Calculated properties

Calculations on the isolated neutral Te–Tl diatomic system (b = 0 trajectory on the lowest electronic state found, as a function of relative translational energy) with scalar-relativistic ωB97M-V (remark: not checked against measurements) yield a distance of closest approach (at 300 eV) of 1.044 Å, a distance of closest approach (at 1000 eV) of 0.782 Å and a distance of closest approach (at 3000 eV) of 0.574 Å.

Calculations on the isolated neutral B–Cd diatomic system (b = 0 trajectory on the lowest electronic state found, as a function of relative translational energy) with scalar-relativistic LDA (remark: not checked against measurements) yield a distance of closest approach (at 1000 eV) of 0.3912 Å and a distance of closest approach (at 3000 eV) of 0.2489 Å.

Calculations on the isolated neutral As–Rh diatomic system (b = 0 trajectory on the lowest electronic state found, as a function of relative translational energy) with scalar-relativistic MP2 (remark: not checked against measurements) yield a distance of closest approach (at 30 eV) of 1.329 Å, a distance of closest approach (at 100 eV) of 1.101 Å, a distance of closest approach (at 300 eV) of 0.871 Å, a distance of closest approach (at 1000 eV) of 0.629 Å and a distance of closest approach (at 3000 eV) of 0.4554 Å.

With scalar-relativistic PBE0, we obtain for the isolated neutral C–Cl diatomic system (b = 0 trajectory on the lowest electronic state found, as a function of relative translational energy) (remark: not checked against measurements) a distance of closest approach (at 1000 eV) of 0.3078 Å and a distance of closest approach (at 3000 eV) of 0.1785 Å.

Calculations on an isolated pair of neutral Ni and W atoms (lowest electronic state found, head-on collision, by centre-of-mass energy) with scalar-relativistic MP2 (remark: not checked against measurements; less sure, as one determinant describes the pair poorly) yield a distance of closest approach (at 300 eV) of 0.849 Å.

Calculations on the isolated neutral Ir–Pb diatomic system (b = 0 trajectory on the lowest electronic state found, as a function of relative translational energy) with scalar-relativistic r²SCAN (remark: not checked against measurements) yield a distance of closest approach (at 300 eV) of 1.049 Å, a distance of closest approach (at 1000 eV) of 0.797 Å and a distance of closest approach (at 3000 eV) of 0.599 Å.

With scalar-relativistic LDA, we obtain for the isolated neutral O–Pb diatomic system (b = 0 trajectory on the lowest electronic state found, as a function of relative translational energy) (remark: not checked against measurements; lacks spin-orbit coupling, which matters here) a distance of closest approach (at 1 eV) of 1.450 Å, a distance of closest approach (at 3 eV) of 1.414 Å, a distance of closest approach (at 10 eV) of 1.321 Å, a distance of closest approach (at 30 eV) of 1.172 Å and a distance of closest approach (at 100 eV) of 0.943 Å.

With scalar-relativistic ωB97M-V, we obtain for the isolated neutral Ar–Ti diatomic system (b = 0 trajectory on the lowest electronic state found, as a function of relative translational energy) (remark: not checked against measurements) a distance of closest approach (at 1 eV) of 2.241 Å, a distance of closest approach (at 3 eV) of 1.903 Å, a distance of closest approach (at 10 eV) of 1.582 Å, a distance of closest approach (at 30 eV) of 1.281 Å, a distance of closest approach (at 100 eV) of 0.952 Å and a distance of closest approach (at 300 eV) of 0.716 Å.

With scalar-relativistic r²SCAN, we obtain for the isolated neutral W–Au diatomic system (b = 0 trajectory on the lowest electronic state found, as a function of relative translational energy) (remark: not checked against measurements) a distance of closest approach (at 1000 eV) of 0.774 Å and a distance of closest approach (at 3000 eV) of 0.586 Å.

Calculations on the isolated neutral Si–Cu diatomic system (b = 0 trajectory on the lowest electronic state found, as a function of relative translational energy) with scalar-relativistic MP2 (remark: not checked against measurements) yield a distance of closest approach (at 1 eV) of 1.612 Å, a distance of closest approach (at 3 eV) of 1.525 Å, a distance of closest approach (at 10 eV) of 1.346 Å, a distance of closest approach (at 30 eV) of 1.123 Å, a distance of closest approach (at 100 eV) of 0.880 Å and a distance of closest approach (at 300 eV) of 0.680 Å.

With scalar-relativistic LDA, we obtain for the isolated neutral W–Pb diatomic system (b = 0 trajectory on the lowest electronic state found, as a function of relative translational energy) (remark: not checked against measurements; lacks spin-orbit coupling, which matters here) a distance of closest approach (at 1 eV) of 2.032 Å, a distance of closest approach (at 3 eV) of 1.951 Å, a distance of closest approach (at 10 eV) of 1.784 Å, a distance of closest approach (at 30 eV) of 1.562 Å and a distance of closest approach (at 100 eV) of 1.285 Å.

Calculations on an isolated system of two neutral cobalt atoms (b = 0 trajectory on the lowest electronic state found, as a function of relative translational energy) with scalar-relativistic ωB97M-V (remark: not checked against measurements) yield a distance of closest approach (at 1 eV) of 1.776 Å, a distance of closest approach (at 3 eV) of 1.599 Å, a distance of closest approach (at 10 eV) of 1.370 Å, a distance of closest approach (at 30 eV) of 1.150 Å, a distance of closest approach (at 100 eV) of 0.918 Å and a distance of closest approach (at 300 eV) of 0.713 Å.